DFT results

Cu replacing Ni at a (101) twin boundary in NiSi (MnP-type) (0.99 solute atoms per nm²) was studied in DFT-r2SCAN (remark: not checked against measurements; a lower structure may exist), where its E_seg (best site, relative to the matching site in bulk NiSi, negative if bound) equals -0.51 eV.